compound, space group, case, functional, remark, result
Ni3P (trinickel phosphide), No. 1, "S_P defect, 1-in-8 replacement", PBEsol, "doubtful: the average over energy may be far from the value at the Fermi level itself, and can even change the other way", density of states within about 0.4 eV of the Fermi level 0.651 states/eV per atom
Hf3Pd4, R-3, "neutral Hf-on-Pd antisite (14-fold site), 28-atom cell", PBEsol, -, density of states within about 0.4 eV of the Fermi level 0.794 states/eV per atom
SrAuP, No. 187, -, PBEsol+D3(BJ), -, density of states within about 0.4 eV of the Fermi level 0.251 states/eV per atom
Ta8Nb3, No. 12, -, PBEsol, -, density of states within about 0.4 eV of the Fermi level 1.338 states/eV per atom; shear modulus (Hill average) 62.50 GPa; Young's modulus (Hill average) 169.9 GPa; Poisson's ratio (Hill average) 0.359; longitudinal speed of sound in a polycrystal 4.388 km/s; transverse speed of sound in a polycrystal 2.056 km/s
Hf2Ti3C4, No. 12, "Si_C defect (next to 1 Hf and 5 Ti), 1-in-12 replacement", r²SCAN+D3(BJ), -, density of states within about 0.4 eV of the Fermi level 0.282 states/eV per atom
Cr3Si-type V3Ge, -, -, HSE06, -, density of states within about 0.4 eV of the Fermi level 0.881 states/eV per atom
Zr2NiAl8, P4/mmm, -, LDA, -, density of states within about 0.4 eV of the Fermi level 0.384 states/eV per atom
Sr2Rh4PdSb3, No. 115, "V_Sb (q = 0) defect (4-fold site), 30-site supercell", PBEsol, -, density of states within about 0.4 eV of the Fermi level 0.648 states/eV per atom
Ca3AlO, No. 221, "Na_Ca defect, 1-in-24 replacement", HSE06, -, density of states within about 0.4 eV of the Fermi level 0.420 states/eV per atom
V2WB6, No. 191, -, WC, -, density of states within about 0.4 eV of the Fermi level 0.456 states/eV per atom
Sr2MgGa3Al4, No. 21, "Ca_Sr defect, 1-in-6 replacement", HSE06, -, density of states within about 0.4 eV of the Fermi level 0.218 states/eV per atom
ZrTi2V, No. 123, -, r²SCAN-L, -, density of states within about 0.4 eV of the Fermi level 1.571 states/eV per atom
MgAg6Al, No. 187, -, vdW-DF2, doubtful, density of states within about 0.4 eV of the Fermi level 0.317 states/eV per atom
Y3GaSi3, No. 44, "V_Si (q = 0) defect (7-fold site), 35-site supercell", HSE06, -, density of states within about 0.4 eV of the Fermi level 0.432 states/eV per atom
Hf2TiV2S10, P-3m1, "neutral Ti-on-V antisite, 45-atom cell", MVS, -, density of states within about 0.4 eV of the Fermi level 0.284 states/eV per atom; spin polarisation near the Fermi level 83.40 %; net spin moment of the cell 5.001 μB; largest spin moment on one atom 1.250 μB
Sn6CuAg5, No. 148, -, HSEsol, -, density of states within about 0.4 eV of the Fermi level 0.315 states/eV per atom
MoCu2Al6, No. 164, -, HSE06, -, density of states within about 0.4 eV of the Fermi level 0.298 states/eV per atom
PtAuAl4, P4/mmm, "Cd substituting for Al, 1 in 16", PBEsol, -, density of states within about 0.4 eV of the Fermi level 0.360 states/eV per atom
Y4CS3, No. 139, "P_S defect (site 1 of 2), 1-in-12 replacement", r²SCAN-L, -, density of states within about 0.4 eV of the Fermi level 0.285 states/eV per atom
NbIrCo4, No. 216, "Ni_Co defect, 1-in-16 replacement", HISS, doubtful: the cell isn't fully relaxed, density of states within about 0.4 eV of the Fermi level 0.261 states/eV per atom; spin polarisation near the Fermi level -36.35 %; net spin moment of the cell 30.79 μB; largest spin moment on one atom 2.249 μB
CsCl-type RhGa, -, -, OFR2, -, density of states within about 0.4 eV of the Fermi level 0.455 states/eV per atom
Mg3ZrIr4, No. 123, "Ru_Ir defect, 1-in-16 replacement", PBEsol, -, density of states within about 0.4 eV of the Fermi level 0.496 states/eV per atom
WNbPt2, No. 12, -, v2-sregTM, -, density of states within about 0.4 eV of the Fermi level 0.676 states/eV per atom
La2YSb2, No. 127, "V_La (q = 0) defect, 30-site supercell", HSE06, -, density of states within about 0.4 eV of the Fermi level 0.587 states/eV per atom
Y2PTe, No. 194, "Sc_Y defect, 1-in-16 replacement", OFR2, -, density of states within about 0.4 eV of the Fermi level 0.392 states/eV per atom
Y6Sb5Se, No. 12, "Si_Sb defect (site 2 of 3), 1-in-15 replacement", r²SCAN+SOC, -, density of states within about 0.4 eV of the Fermi level 0.174 states/eV per atom
Ti5Si3, I4/mcm, "neutral B interstitial, 32-atom cell", LDA, -, density of states within about 0.4 eV of the Fermi level 0.992 states/eV per atom
Ti5Sn3, No. 193, "Y_Ti defect (15-fold site), 1-in-20 replacement", HSE06, -, density of states within about 0.4 eV of the Fermi level 0.509 states/eV per atom
Ta7Nb9, No. 221, "V_Ta (q = 0) defect (site 1 of 3), 32-site supercell", r²SCAN, -, density of states within about 0.4 eV of the Fermi level 1.156 states/eV per atom
Hf3ZrSe7Te, P3m1, "neutral Se vacancy (site 5 of 7), 36-atom cell", r²SCAN+D3(BJ), -, density of states within about 0.4 eV of the Fermi level 0.320 states/eV per atom
TaNb3W2C3, No. 156, -, BLYP, -, density of states within about 0.4 eV of the Fermi level 0.409 states/eV per atom
MgSc2Pd3, P4/mmm, "neutral Sc vacancy, 24-atom cell", r²SCAN, -, density of states within about 0.4 eV of the Fermi level 0.526 states/eV per atom